crystal, symmetry, case, method, result
Bi5Sb3C6H12Te10Cl4, No. 1, -, HSE06, calculated band-gap energy 1.0 eV
Gd3ScO6, Cmc21, (110) surface, r2SCAN, surface energy 1.0 J m-2
SbTeI, C2/m, -, DD-RSH-CAM with spin-orbit coupling, offset of the lowest direct gap above the band gap calculated with DD-RSH-CAM 0.36 eV
Al3YN4, No. 186, -, r2SCAN, electronic dielectric permittivity εel (r2SCAN meta-GGA) 4.90
Sc3SiSe2, No. 71, -, r2SCAN, formation energy -1.5 eV atom⁻¹
Nb2TaB2, No. 127, -, r2SCAN, total magnetic moment per atom 0.0 μB/atom
MnGeO4, No. 65, -, r2SCAN, total magnetic moment per atom 0.0 μB/atom
Ti2Al2Y2SrBaO12, No. 8, (11-2) surface, r2SCAN, surface energy 1.4 J m-2